Computed values

| formula | symmetry | functional | result |
|---|---|---|---|
| orthorhombic RuYB2 | Pnma | r²SCAN | volume per atom 12.4 Å³/atom |
| orthorhombic VCuCs2Se4 | Fddd | r2SCAN+rVV10 | a-axis hole mass m_h,a 0.77 m_0; hole effective mass along b 4.2 m_0; m_h* (∥ c) 29 m_0 |
| orthorhombic Ga4MgY | Immm | r²SCAN | bulk modulus B_0 71 GPa |
| rhombohedral SnHfS2 | R-3m | r²SCAN | 400–700 nm absorption cross section per volume of a sphere in water in the small-particle limit 25 μm²/μm³; 700–1350 nm absorption cross section per volume of a sphere in water in the small-particle limit 9.0 μm²/μm³ |
| monoclinic C10H12N2 | Cc | r2SCAN+rVV10 | number of electrons in occupied 2p states per C atom 2.8; centroid of the occupied C 2p PDOS (E_VBM = 0) -5.36 eV; number of electrons in occupied 1s states per H atom 0.7; centroid of the occupied H 1s PDOS (E_VBM = 0) -6.07 eV; number of electrons in occupied 2p states per N atom 3.8; centroid of the occupied N 2p PDOS (E_VBM = 0) -4.25 eV |
| tetragonal GaPO4 | I-4 | r²SCAN | V_zz at the O nucleus 11.1 ×10²¹ V/m²; asymmetry parameter η of the O EFG tensor 0.37; O NQCC (absolute value) 6.87 MHz; maximum oxygen nuclear quadrupole resonance (NQR) frequency 2.01 MHz |
| orthorhombic AgPd2As | Cmcm | r²SCAN | 400–700 nm absorption cross section per volume of a sphere in water in the small-particle limit 20 μm²/μm³; 700–1350 nm absorption cross section per volume of a sphere in water in the small-particle limit 5.6 μm²/μm³ |
| hexagonal CrMn3O8 | P6_3mc | r2SCAN+U | density of states effective mass for electrons 6.9 m_0; effective density of states in the conduction band at 300 K 4.5e+20 per cm³; energy difference from the first conduction band to the next with the same spin 0.00 eV; E_CBM(opposite spin) − E_CBM 1.49 eV; hole mass 5.3 m_0; hole density-of-states effective mass 7.3 m_0 |
| C13H15NO4 | P-1 | r2SCAN+rVV10 | theoretical density 1.43 g/cm^3 |
| orthorhombic Hg2TeO5 | Pna2_1 | r²SCAN | Bader partial charge averaged over Hg sites 1.13 e; Bader partial charge averaged over Te sites 3.39 e; Bader partial charge averaged over O sites -1.13 e |
| tetragonal AgTh2 | I4/mcm | r²SCAN | ħω_p (intraband, unscreened) 4.11 eV; minimum unscreened plasma energy over polarizations 3.63 eV; energy of the lowest-lying plasmon 12.56 eV; plasmonic quality factor −ε_1/ε_2 at 633 nm 0.75; fraction of incident sunlight absorbed by an opaque specimen 25 %; daylight transmittance of a 10 nm film 16 % |
| monoclinic C11H15ClN2O2 | P2_1/m | r2SCAN+rVV10 | volume per atom 8.8 Å³/atom |